When Pb$_{5}$GeSe$_{6}$ (space group P$\bar{6}$2m) is calculated with HSE12s (remark: doubtful: the cell and its end members may not have kept one structure), the energy relative to the composition-weighted average of PbSe and GeSe in their P63/mmc forms is 14.47 meV atom⁻¹.